First-principles data

At the r²SCAN level, Ba2TiSnO6 (P4/mmm) (+2% biaxial strain in the (001) plane) shows a V/N of 14 A^3/atom.

At the mBJ level, rutile-type VF₂ (-0.5% isotropic strain within the (001) plane) shows a magnetic moment per atom of 1.0 μB per atom.

At the PBEsol level, cubic Eu₃FeO (Pm3̄m, #221) (-2% isotropic strain within the (110) plane) (remark: doubtful) shows a density of states within about 0.2 eV of the Fermi energy of 2.522 states/eV per atom and a spin polarisation in the vicinity of the Fermi level of 14.64 %.

At the PBE level, orthorhombic Pd₂Ag (Cmcm, #63) (at a pressure of 8 GPa) shows a density of states within about 0.2 eV of the Fermi energy of 0.903 states/eV per atom.

When SiTi (Pnma) is measured, the band gap is 0 eV (metallic, no gap). According to optB86b-vdW, SiTi (I-4m2) has a calculated band-gap energy of 0.0 eV.

At the PBE+U level, monoclinic LaFe₃B₄O₁₂ (C2, #5) shows a maximum atom-resolved spin moment of 4.360 μB.

According to PET-OMAD-S (machine-learned potential), tetragonal WS₃ (P4/nmm, #129) has a frequency of the lowest Γ-point optical mode (negative values denote imaginary frequencies) of -97.41 1/cm.

As measured, unstrained MgCl2 (R-3m) has a density of 2.4 g/cm³. According to PBE, MgCl2 (P42/mnm) (-2% biaxial strain in the (001) plane) has an a of 5.894 Å, a unit-cell edge length c of 3.793 Å, a theoretical density of 2.400 g/cm^3, a nearest-neighbor distance averaged over all atoms of 2.507 Å, a shortest Cl–X distance (X in the first shell) of 2.507 Å and a largest Cl–ligand distance in the first coordination shell of 2.527 Å.